Task: estimate the r2SCAN meta-GGA result for substitutional P on the Ru site in rutile RuO2 (dopant: P, 6.25%).
Answer: lattice constant a 4.465 Å, lattice constant c 3.073 Å, mean distance from the doped site to its 6 nearest neighbours 1.748 Å and change in volume per atom -1.764 %